a bilayer with BN on top of MoSTe was studied in HSE06 with r2SCAN's spin-orbit shift, where its calculated band gap Eg of MoSTe equals 1.49 eV and its calculated band gap Eg of BN equals 5.65 eV.
a bilayer with InOCl on top of In2Se3-tet was studied in HSE06 with r2SCAN's spin-orbit shift, where its calculated band gap Eg of In2Se3-tet equals 1.50 eV and its calculated band gap Eg of InOCl equals 4.25 eV.
Within HSE06 with r2SCAN's spin-orbit shift, a bilayer with SnS2 on top of MoO3 is found to have a calculated band gap Eg of MoO3 of 3.04 eV and a calculated band gap Eg of SnS2 of 2.46 eV.
Within HSE06 with r2SCAN's spin-orbit shift, a bilayer with MoTeSe on top of MoSTe is found to have a calculated band gap Eg of MoSTe of 1.49 eV and a calculated band gap Eg of MoTeSe of 1.59 eV.